| formula | space group | theory | formation energy [eV/atom] |
|---|---|---|---|
| KZn2(BO3)Cl2 | R32 | r2SCAN | -2.04 |